Mg$_{3}$CdTe$_{4}$ [P-43m], In incorporated on the Cd sublattice, alloy with ordered site occupancies by HSE06 (remark: a charge may not be stable; this method missed its lab check on levels) → zero-phonon line (ZPL) for hole capture at q = 0 2.20 eV, relaxation energy for hole capture in charge state 0 0.50 eV, mean phonon energy of the q → q + 1 hole-capture transition with q = 0 18 meV, Huang–Rhys factor (lower bound) for hole capture in the 0 charge state 27.2, classical barrier ΔE$_{b}$ for non-radiative hole capture in the 0 charge state 1.46 eV, emission maximum assuming radiative hole capture by a center of charge 0 1.70 eV
zinc-blende BP [F-43m], Rh on B's site by DD-RSH-CAM (remark: not converged with the cell's size) → zero-phonon transition energy for electron capture by the q = +1 defect 1.10 eV
ZrSiO4 [I41/amd], Nb on Zr's site by DD-RSH-CAM (remark: this method missed its lab check on levels) → zero-phonon line (ZPL) for hole capture at q = 0 4.44 eV, relaxation energy for hole capture in charge state 0 1.03 eV, mean phonon energy of the q → q + 1 hole-capture transition with q = 0 95 meV, Huang–Rhys factor (lower bound) for hole capture in the 0 charge state 10.8, classical barrier ΔE$_{b}$ for non-radiative hole capture in the 0 charge state 2.82 eV, emission maximum assuming radiative hole capture by a center of charge 0 3.41 eV
MgAl$_{2}$O$_{4}$ spinel [Fd-3m], Ag interstitial by HSE06 (remark: a lower state may be missing; this method missed its lab check on levels) → zero-phonon transition energy for electron capture by the q = +2 defect 5.76 eV, relaxation energy for electron capture in charge state +2 1.23 eV, mean energy of the phonons coupled to electron capture by a center of charge +2 83 meV, lower bound on the Huang–Rhys factor S for electron capture in charge state +2 14.9, classical barrier for electron capture by multiphonon emission at a center of charge +2 4.16 eV, emission maximum assuming radiative electron capture by a center of charge +2 4.53 eV
Zn4SeS3 [P-43m], interstitial Mo, an ordered alloy by r2SCAN with HSE06 band edges (remark: a lower state may be missing) → zero-phonon line (ZPL) for hole capture at q = +1 1.58 eV, relaxation energy for hole capture in charge state +1 0.31 eV, mean phonon energy of the q → q + 1 hole-capture transition with q = +1 27 meV, Huang–Rhys factor (lower bound) for hole capture in the +1 charge state 11.5, classical barrier ΔE$_{b}$ for non-radiative hole capture in the +1 charge state 1.27 eV, emission linewidth at 300 K for hole capture by the +1 charge state 0.31 eV
rutile MgF2 [P42/mnm], interstitial W by r2SCAN with HSE06 band edges (remark: a lower state may be missing; an unsure finite-size correction; a charge may not be stable) → zero-phonon line (ZPL) for hole capture at q = +2 5.82 eV, relaxation energy for hole capture in charge state +2 3.06 eV, mean phonon energy of the q → q + 1 hole-capture transition with q = +2 47 meV, classical barrier ΔE$_{b}$ for non-radiative hole capture in the +2 charge state 0.62 eV, emission linewidth at 300 K for hole capture by the +2 charge state 1.05 eV
tetragonal PbTiO$_{3}$, Ni incorporated on the Ti sublattice by DD-RSH-CAM (remark: a lower state may be missing; this method missed its lab check on levels) → zero-phonon line (ZPL) for hole capture at q = -3 3.00 eV, relaxation energy for hole capture in charge state -3 0.85 eV, mean phonon energy of the q → q + 1 hole-capture transition with q = -3 80 meV, Huang–Rhys factor (lower bound) for hole capture in the -3 charge state 10.6, classical barrier ΔE$_{b}$ for non-radiative hole capture in the -3 charge state 1.38 eV, emission maximum assuming radiative hole capture by a center of charge -3 2.16 eV
GaAl$_{3}$P$_{4}$ [P-43m], Cr incorporated on the Al sublattice, alloy with ordered site occupancies by HSE06 (remark: this method missed its lab check on levels) → zero-phonon line (ZPL) for hole capture at q = -1 1.29 eV, relaxation energy for hole capture in charge state -1 0.21 eV, mean phonon energy of the q → q + 1 hole-capture transition with q = -1 36 meV, Huang–Rhys factor (lower bound) for hole capture in the -1 charge state 6.0, classical barrier ΔE$_{b}$ for non-radiative hole capture in the -1 charge state 1.34 eV, emission maximum assuming radiative hole capture by a center of charge -1 1.07 eV
zinc-blende ZnS, Pd incorporated on the Zn sublattice by DD-RSH-CAM → zero-phonon line (ZPL) for hole capture at q = -1 2.08 eV, relaxation energy for hole capture in charge state -1 0.35 eV, mean phonon energy of the q → q + 1 hole-capture transition with q = -1 29 meV, Huang–Rhys factor (lower bound) for hole capture in the -1 charge state 12.1, classical barrier ΔE$_{b}$ for non-radiative hole capture in the -1 charge state 2.19 eV, emission maximum assuming radiative hole capture by a center of charge -1 1.74 eV
MgZnSe$_{2}$ [P-4m2], Ru incorporated on the Zn sublattice, alloy with ordered site occupancies by r2SCAN+rVV10 with HSE06 band edges → zero-phonon line (ZPL) for hole capture at q = -1 2.31 eV, relaxation energy for hole capture in charge state -1 0.21 eV, emission linewidth at 300 K for hole capture by the -1 charge state 0.24 eV
InAl$_{7}$N$_{8}$ [Cm], Nb incorporated on the Al sublattice, chemically ordered alloy, 4b site, 4 N neighbors, mean bond length 1.90 Å by DD-RSH-CAM → zero-phonon line (ZPL) for hole capture at q = +1 3.00 eV, relaxation energy for hole capture in charge state +1 0.80 eV, mean phonon energy of the q → q + 1 hole-capture transition with q = +1 88 meV, Huang–Rhys factor (lower bound) for hole capture in the +1 charge state 9.1, classical barrier ΔE$_{b}$ for non-radiative hole capture in the +1 charge state 1.51 eV, emission maximum assuming radiative hole capture by a center of charge +1 2.20 eV
tetragonal BaTiO$_{3}$, Pt incorporated on the Ti sublattice by DD-RSH-CAM (remark: the perfect host is probably unstable at 0 K; a charge may not be stable) → zero-phonon line (ZPL) for hole capture at q = -1 2.74 eV, relaxation energy for hole capture in charge state -1 1.68 eV, mean phonon energy of the q → q + 1 hole-capture transition with q = -1 66 meV, Huang–Rhys factor (lower bound) for hole capture in the -1 charge state 25.6, classical barrier ΔE$_{b}$ for non-radiative hole capture in the -1 charge state 0.17 eV, emission maximum assuming radiative hole capture by a center of charge -1 1.06 eV